Calculated properties

DFT-r2SCAN gives Bi$_3$Ge$_6$WO$_{18}$ [P1, No. 1] a bulk elastic modulus of 38 GPa.
DFT-r2SCAN gives PuAu3 [Cmcm] a formation energy per atom of -0.54 eV/atom.